Calculated properties

Calculations on CoRh4 (No. 12) with SevenNet-l3i5 (machine-learned potential) yield an E_form of 0.04 eV/atom.

Calculations on PbRhSc3Y3Si (No. 174) with LDA (remark: doubtful: it includes the strain energy of another functional's geometry) yield an E_form of -0.64 eV/atom.

Calculations on In2AlAs3 (C2) with optB88-vdW (remark: doubtful: it includes the strain energy of another functional's geometry) yield an E_form of -0.33 eV/atom.

With r2SCAN+D3(BJ), we obtain for BiMgBaH (No. 129) an E_form of -0.80 eV/atom.

With SCAN+rVV10, we obtain for PbGeSi16C2 (No. 8) (remark: doubtful: it includes the strain energy of another functional's geometry) an E_form of 0.28 eV/atom.

With HSE06, we obtain for bismuth orthotantalate (No. 2) (remark: doubtful: it includes the strain energy of another functional's geometry) an E_form of -2.25 eV/atom.

Calculations on GaBaGeSb3 (No. 11) with optB86b-vdW (remark: doubtful: it includes the strain energy of another functional's geometry) yield an E_form of -0.30 eV/atom.

With SevenNet-0 (machine-learned potential), we obtain for AlW3Mo2 (No. 8) an E_form of -0.09 eV/atom.

With MACE-MPA-0 (machine-learned potential), we obtain for Ga2Co4Nb4SbAs (No. 82) an E_form of -0.32 eV/atom.

Calculations on Al6In2AsPSb6 (No. 8) with GGA-PBEsol yield an E_form of -0.13 eV/atom.

Calculations on SnSi7C8 (R3m) with SevenNet-0 (machine-learned potential) yield an E_form of -0.07 eV/atom.

Calculations on GaBiSe3 (No. 11) with r2SCAN+SOC (remark: doubtful: it includes the strain energy of another functional's geometry) yield an E_form of -0.43 eV/atom.

Calculations on Ag7AuAl6 (Amm2) with SevenNet-0 (machine-learned potential) yield an E_form of -0.12 eV/atom.

Calculations on Ru5Ir3AgCu (P3m1) with AM05 (remark: doubtful: it includes the strain energy of another functional's geometry) yield an E_form of 0.17 eV/atom.

With r²SCAN, we obtain for Al2Ga6PNAs6 (No. 38) an E_form of -0.49 eV/atom.

With HSE06, we obtain for Au2Nb3Zr3 (No. 155) (remark: doubtful: it includes the strain energy of another functional's geometry) an E_form of -0.25 eV/atom.

Calculations on NiRb2S2 (No. 71) with LDA (remark: doubtful: it includes the strain energy of another functional's geometry) yield an E_form of -0.93 eV/atom.

With r²SCAN, we obtain for Pb2Sn2S2TeSe (C2/m) an E_form of -0.48 eV/atom.

With PET-OMat-S (machine-learned potential), we obtain for Sr6AlSb2 (P-62m) an E_form of -0.61 eV/atom.

Calculations on FePtPdNi (R3m) with HSE06 (remark: doubtful: it includes the strain energy of another functional's geometry) yield an E_form of -0.24 eV/atom.

Calculations on Rh3NiAl6 (P3m1) with vdW-DF2 (remark: doubtful: it includes the strain energy of another functional's geometry) yield an E_form of -0.77 eV/atom.

With PET-OMat-S (machine-learned potential), we obtain for Pd3Co5 (No. 139) an E_form of 0.08 eV/atom.

Calculations on Nb2La2CaBa3O12 (No. 6) with SCAN+rVV10 (remark: doubtful: it includes the strain energy of another functional's geometry) yield an E_form of -3.40 eV/atom.

With BEEF-vdW, we obtain for RhIrBaSi2 (No. 119) (remark: doubtful: it includes the strain energy of another functional's geometry) an E_form of -0.81 eV/atom.